DFT results

Q: What does r²SCAN give for O-site C with added H close to the a-SiO2/a-InGaZnO4 interface (depth in a-InGaZnO4 = 2.2 Å, relative to interface 2) (remark: one site in one model; a metastable level in HSE06; the glass itself may hold the carrier; the passivant doesn't stay bonded at the defect; includes a wider rearrangement of the stack; an unsure charge correction; the same calculation in HSE06 missed its lab check)?
A: The (+4/+3) charge transition level above the VBM of amorphous InGaZnO4 is 0.67 eV.

Task: estimate the TASK result for C on O's site near the interface of amorphous Al2O3 on amorphous InGaZnO4 (0.1 Å into the amorphous InGaZnO4 from interface 2) (remark: one site in one model; a metastable level in HSE06; includes a wider rearrangement of the stack; an unsure charge correction; its depth differs with its charge; the same calculation in HSE06 missed its lab check).
Answer: (+2/+1) charge transition level above the VBM of amorphous InGaZnO4 1.03 eV